Q: What does r2SCAN give for Al20 Cr2 Yb1 [Fd-3m, No. 227]?
A: The elastic tensor component C11 is 162 GPa, the elastic tensor component C12 is 55.8 GPa and the elastic tensor component C44 is 63.8 GPa.

Q: What does r2SCAN give for Ge2 Mg1 Na4 Se6 [C2, No. 5]?
A: The effective mass mn* for electrons 7° away from [101] is 0.54 m_e, the electron effective mass along b is 0.58 m_e and the effective mass mn* for electrons 2° away from [10−1] is 4.3 m_e.